First-principles data

| formula | space group | case | functional | remark | EA [eV] |
|---|---|---|---|---|---|
| Rb2ZrCl4Br2 | C2/m | (010) surface, 7.2 Å film | r²SCAN | - | 3.58 |
| Na3BrI2 | I4/mmm | (110) surface plane, 15.7 Å thick film | HSE06 | - | 1.93 |
| CsKCd2P2 | P-3m1 | (11-20) surface, 6.6 Å film | r²SCAN | - | 2.92 |
| Cs2RbMnO4 | Imm2 | (100) surface, 12.5 Å film | HSE06 | - | 1.50 |
| ordered Sn0.5Ge0.5 | P63/mmc | (10-10) surface plane, 11.2 Å layer with hydrogen surface passivation | HSEsol | doubtful: this k-mesh is coarse for a metal | 3.75 |
| OsBaF6 | R-3 | (11-20) surface plane, 7.5 Å thick film | HISS | - | 4.13 |
| HgPb2S3 | C2/m | (100) surface plane, 18.0 Å thick film | HSE06 | - | 3.54 |
| NaAuSe2 | P21/c | (010) surface, 12.5 Å film | r²SCAN | - | 4.80 |
| InAlSbAs | P3m1 | (11-20) surface, 13.0 Å film | r²SCAN | - | 4.03 |
| vanadium dioxide | Cmcm | (110) surface plane, 9.3 Å thick film | r²SCAN | - | 4.32 |
| ScRbGeBr6 | P312 | (11-20) surface plane, 10.5 Å thick film | sX-LDA | - | 3.30 |
| Tl2MgCl4 | C2/m | (110) surface plane, 10.8 Å thick film | HSE06 | - | 2.18 |